Calculated properties

Nb₂Ta₅Ge₄C₄ in No. 10 by r2SCAN => net magnetic moment μ 0.0 μB/atom